A15 Nb3In | PBE | density of states within about 0.2 eV of the Fermi energy: 1.550 states/eV per atom
Hg2CuTi-type Mn2CoGe, +0.5% uniaxial strain parallel to [001] | LDA | density of states within about 0.2 eV of the Fermi energy: 0.853 states/eV per atom | Fermi velocity averaged over the Fermi surface: 1.263 10⁵ m/s | electron spin polarization in an energy window around EF: 92.64 % | maximum local spin moment: 2.467 μB | energy relative to the unstrained structure: 0.107 meV/atom | σ (uniaxial, tension positive): 0.639 GPa
Ni in Fm-3m | PBEsol | density of states within about 0.2 eV of the Fermi energy: 1.662 states/eV per atom | Fermi velocity averaged over the Fermi surface: 2.837 10⁵ m/s | electron spin polarization in an energy window around EF: -79.25 % | G_VRH: 106.2 GPa | isotropic Young's modulus in the Voigt–Reuss–Hill (VRH) scheme: 275.9 GPa | c11: 316.6 GPa; vs observed: shear modulus 76 GPa (typical value), Young's modulus 210 GPa (approximate), C11 250 GPa (298 K)
Nb3RuCN2 in I4mm, no. 107, at a pressure of 6 GPa | LDA | density of states within about 0.2 eV of the Fermi energy: 0.574 states/eV per atom
Li2AuSn in F-43m, no. 216, at a pressure of 5 GPa | PBE | density of states within about 0.2 eV of the Fermi energy: 0.242 states/eV per atom | Fermi velocity averaged over the Fermi surface: 10.82 10⁵ m/s
C15 TaV2, -1% uniaxial strain parallel to [001] | PBEsol | density of states within about 0.2 eV of the Fermi energy: 1.471 states/eV per atom | energy relative to the unstrained structure: 0.510 meV/atom | σ (uniaxial, tension positive): -1.304 GPa
Au2VCS in P-6m2, no. 187 | r2SCAN | density of states within about 0.2 eV of the Fermi energy: 0.745 states/eV per atom
CuScO2 in P4/mmm | PBE | density of states within about 0.2 eV of the Fermi energy: 0.312 states/eV per atom | Fermi velocity averaged over the Fermi surface: 5.026 10⁵ m/s